DFT results

According to PBEsol, Cs2NaRhI4Br2 (C2/m) (remark: without LO-TO splitting) has a highest zone-center phonon of 240 cm-1.